| compound | symmetry | case | method | energy of substitution [eV] |
|---|---|---|---|---|
| GdAgCu4 | F-43m | Li_Cu, 1 in 16 | HSE | 0.15 |
| K5AuP2 | P63/mmc | Cs_K (next to 7 K and 4 P), 1 in 30 | r2SCAN+D3(BJ) | 0.08 |